{"formula": "Mn2AsSb", "sg": "P-6m2", "case": "(11-20) surface, 7.5 Å film", "xc": "DFT (LDA)", "magnetic moment [Bohr magnetons per atom]": 1.6}
{"formula": "Ti2Cu3Al", "sg": "Cmmm", "case": "(010) surface, 12.7 Å film", "xc": "DFT (PBEsol)", "magnetic moment [Bohr magnetons per atom]": 0.2}
{"formula": "CsVSSe2", "sg": "P-1", "case": "(010) surface, 19.7 Å film", "xc": "r2SCAN+rVV10", "magnetic moment [Bohr magnetons per atom]": 0.3}
{"formula": "Hf₃Ru₂Pd", "case": "(101) slab, t_film ≈ 12 Å, surface ∥ parent {310}_cubic, outermost Ru → Fe", "xc": "HSE12s", "magnetic moment [Bohr magnetons per atom]": 0.1}
{"formula": "Co₃Al (110)", "sg": "Fm-3m, cubic", "case": "slab thickness = 7.9 Å", "xc": "DFT (r2SCAN)", "magnetic moment [Bohr magnetons per atom]": 1.2}
{"formula": "MnFe₄", "sg": "R-3m, rhombohedral", "xc": "DFT (r2SCAN)", "magnetic moment [Bohr magnetons per atom]": 2.9}
{"formula": "MnTe₄", "sg": "P4/mcc, tetragonal", "xc": "WC", "remark": "not the ground state", "magnetic moment [Bohr magnetons per atom]": 0.5}
{"formula": "DyAgTe₂ (001)", "sg": "P-42₁m, tetragonal", "case": "slab thickness = 4.7 Å", "xc": "DFT (r2SCAN)", "remark": "doubtful: the cell isn't fully relaxed", "magnetic moment [Bohr magnetons per atom]": 1.2}
{"formula": "VRu₃Si₂", "sg": "P4/mmm, tetragonal", "xc": "DFT (r2SCAN)", "remark": "doubtful", "magnetic moment [Bohr magnetons per atom]": 0.2}
{"formula": "KGdTe₄ (100)", "sg": "P4/nbm, tetragonal", "case": "slab thickness = 10.1 Å", "xc": "HSE12s", "magnetic moment [Bohr magnetons per atom]": 1.2}
{"formula": "CuCoCl₃Br", "sg": "P1, triclinic", "xc": "hybrid DFT (HSE06)", "magnetic moment [Bohr magnetons per atom]": 0.7}
{"formula": "CoPd₄Al₅ (110)", "sg": "P4/mmm, tetragonal", "case": "slab thickness = 4.2 Å", "xc": "hybrid DFT (HSE06)", "magnetic moment [Bohr magnetons per atom]": 0.2}
{"formula": "Li₂EuGeS₄ (100)", "sg": "I-42m, tetragonal", "case": "slab thickness = 13.0 Å", "xc": "DFT (PBEsol)", "magnetic moment [Bohr magnetons per atom]": 0.9}
{"formula": "K₂MnI₅ (100)", "sg": "I4mm, tetragonal", "case": "slab thickness = 8.3 Å", "xc": "DFT (PBEsol)", "magnetic moment [Bohr magnetons per atom]": 0.5}
{"formula": "FeSn₄ (101)", "sg": "P4/mcc, tetragonal", "case": "slab thickness = 4.2 Å", "xc": "hybrid DFT (HSE06)", "magnetic moment [Bohr magnetons per atom]": 0.5}
{"formula": "Ag₂Cu₃Al", "case": "(001) slab, thickness: approx. 13 Å, indexing: ordered cell, substitution: Co for outermost Ag", "xc": "hybrid DFT (HSE06)", "magnetic moment [Bohr magnetons per atom]": 0.3}